First-principles data

RPBE gives Co2NiRuSi8 [P4/mmm] a density of states within about 0.4 eV of the Fermi energy of 0.394 states/eV per atom.

DFT (LDA) predicts that MgPd5P [P4/mmm] (remark: doubtful) has a density of states within about 0.4 eV of the Fermi energy of 0.327 states/eV per atom.

DFT (LDA) predicts that Si4GeC3 [P-43m] (remark: doubtful) has a density of states within about 0.4 eV of the Fermi energy of 0.113 states/eV per atom.

DFT (LDA) gives a neutral interstitial hydrogen atom in Nb1 S3 Se1 W1 [P3m1, No. 156] (supercell size: 24 atoms) a density of states within about 0.4 eV of the Fermi energy of 0.288 states/eV per atom.